Computed values

## (001)-oriented LaP₇ surface (P2₁/c, No. 14)
r²SCAN+rVV10 results
surface energy per unit area: 0.90 J/m^2

## (100)-oriented Ba₂SnTe₃ surface (C2/c, No. 15)
r²SCAN+rVV10 results
remark: perhaps lowered by a distortion
surface energy per unit area: 0.42 J/m^2

## PmAg3Te3 (R-3), (11-23) surface
r²SCAN+rVV10 results
surface energy per unit area: 0.39 J/m^2

## (111)-oriented Al₂Mn₂Sb surface (C2/m, No. 12)
r2SCAN meta-GGA results
surface energy per unit area: 0.68 J/m^2

## Y2MgTe4 (Fd-3m), (100) surface
r2SCAN meta-GGA results
surface energy per unit area: 0.48 J/m^2

## (21-30)-oriented hexagonal GdInO₃ surface
r2SCAN meta-GGA results
surface energy per unit area: 1.12 J/m^2

## (01-18)-oriented AgPt₄ surface (R-3m, No. 166)
r2SCAN meta-GGA results
surface energy per unit area: 1.55 J/m^2

## (10-12)-oriented BeInLa₃S₇ surface (P6₃, No. 173)
r2SCAN meta-GGA results
remark: may be polar
surface energy per unit area: 0.57 J/m^2

## (10-12)-oriented GaN₃Sr₃ surface (P6₃/m, No. 176)
r2SCAN meta-GGA results
surface energy per unit area: 0.78 J/m^2

## Nb3WMo6 (P21/m), (10-2) surface
r2SCAN meta-GGA results
surface energy per unit area: 2.92 J/m^2

## Cu2HgSiTe2Se2 (C2), (110) surface
r²SCAN+rVV10 results
surface energy per unit area: 0.50 J/m^2

## (102)-oriented Al₁₅O₄₈VY₁₆ surface (P-1, No. 2)
r2SCAN meta-GGA results
surface energy per unit area: 1.67 J/m^2

## Y2ReAl3 (R-3m), (11-20) surface
r²SCAN+rVV10 results
surface energy per unit area: 1.76 J/m^2

## (10-10)-oriented trigonal BiO₄P surface
r²SCAN+rVV10 results
surface energy per unit area: 0.66 J/m^2

## (310)-oriented AsIn₃Te₃ surface (Cm, No. 8)
r²SCAN+rVV10 results
surface energy per unit area: 0.53 J/m^2

## (100)-oriented RhW surface (Pmma, No. 51)
r2SCAN meta-GGA results
surface energy per unit area: 2.64 J/m^2

## BiPdTe (P213), (211) surface
r²SCAN+rVV10 results
surface energy per unit area: 0.81 J/m^2

## (10-2)-oriented HoO₄Sb surface (P-1, No. 2)
r2SCAN meta-GGA results
surface energy per unit area: 1.44 J/m^2

## (100)-oriented Ca₃O₇Zr₂ surface (Cmcm, No. 63)
r²SCAN+rVV10 results
remark: perhaps lowered by a distortion
surface energy per unit area: 1.30 J/m^2

## KSmSe2 (R-3m), (10-17) surface
r²SCAN+rVV10 results
surface energy per unit area: 0.55 J/m^2

## (110)-oriented GePd₄Sb surface (Pnma, No. 62)
r2SCAN meta-GGA results
surface energy per unit area: 1.03 J/m^2

## (10-10)-oriented C₃SnTi₄ surface (P6₃/mmc, No. 194)
r²SCAN+rVV10 results
surface energy per unit area: 2.27 J/m^2

## (210)-oriented Hf₅OsSb₂ surface (I4/mcm, No. 140)
r2SCAN meta-GGA results
surface energy per unit area: 1.50 J/m^2

## (02-3)-oriented Al₇BiGd₈O₂₄ surface (P-1, No. 2)
r2SCAN meta-GGA results
surface energy per unit area: 1.13 J/m^2